Simulation summary

Q: What does HSE06 hybrid DFT give for W on Ga's site near the interface of amorphous Al2O3 on amorphous InGaZnO4 (0.6 Å into the amorphous InGaZnO4 from interface 2, at a site bonded to 5 O) (remark: one site in one model; one charge is only metastable; the glass itself may hold the carrier; not converged with the cell's size; an unsure charge correction)?
A: The ε(+3/+2) − E_VBM, a-InGaZnO4 is 2.99 eV, the Ec − E(+3/+2), amorphous InGaZnO4 is -0.36 eV, the ε(+3/+2) − E_VBM, a-Al2O3 is 2.86 eV, the Ec − E(+3/+2), amorphous Al2O3 is 2.58 eV, the ε(+2/0) − E_VBM, a-InGaZnO4 is 3.30 eV and the Ec − E(+2/0), amorphous InGaZnO4 is -0.67 eV.